Computed values

Within DFT-r2SCAN, In at the Σ13 (510)[001] symmetric tilt grain boundary in bcc Mo (substituting for Mo 3.5 Å from the boundary plane, one solute atom per 0.76 nm²) (remark: this method missed its lab check) is found to have an impurity segregation energy with respect to the substitutional position in bulk Mo (negative = attractive) of 0.04 eV.
Within DFT-PBEsol, Hf-segregated Mo(001)/TiN(001) coincidence interface (one solute atom per 0.79 nm², matched at 8:9 surface cells, rotated by 45°, TiN strained by -0.7% and -0.7%) (remark: not checked against measurements; an idealized interface, with no sites tried inside the TiN) is found to have a minimum segregation energy over all sites, relative to a substitutional site in bulk Mo (negative if bound) of -1.19 eV.
Within DFT-r2SCAN, Pd at the Mo(110)/α-quartz SiO₂(0001) coincidence interface with O-terminated SiO₂ (most stable interstitial site, one solute atom per 1.19 nm², matched at 17:6 surface cells, rotated by 4.7°, SiO2 strained by -0.9% and -4.3%) (remark: not checked against measurements; an idealized interface, with no sites tried inside the SiO2; the partner has distorted) is found to have an impurity segregation energy with respect to the substitutional position in bulk Mo (negative = attractive) of -1.71 eV.